monoclinic HfO2 (space group P21/c, No. 14), substitutional Si on the Hf site (Si_Hf), charge +1, spin 1/2, about C1 symmetry, nucleus: O with 3 Hf at 2.07 to 2.15 Å, 4.2 Å from the atom with the most spin
functional: HSE
p-orbital spin population in the atom's PAW sphere: 0.010 electrons

α-quartz SiO2, substitutional Al on the Si site neighboring substitutional As on the Si site (Al_Si–As_Si), charge -1, spin 1/2, about C1 symmetry, nucleus: O with 1 Si at 1.61 Å and 1 As at 1.85 Å, 1.85 Å from the atom with the most spin
functional: HSE
remark: this charge is never the stable one
p-orbital spin population in the atom's PAW sphere: 0.178 electrons